Computed values

orthorhombic TiV2TaSi4 (Pmm2) | HSE06 | theoretical energy band gap 0.00 eV
pyrochlore La2Hf2O7 (Fd-3m) | PBEsol | lowest zone-centre optic mode frequency (negative when imaginary) 52.80 1/cm | average electronic part of the relative permittivity 4.706 | orientationally averaged refractive index in the long-wavelength limit 2.169 | linear birefringence (e-ray index minus o-ray index) 0.000
BaHfAs2O8 (C2/m), at 16 GPa | HSE06 | theoretical minimum vertical band gap 5.714 eV
Ca6S5Se (C2/m), at 6 GPa | PET-OMAD-S (machine-learned potential) | volume 20.9 Å³ per atom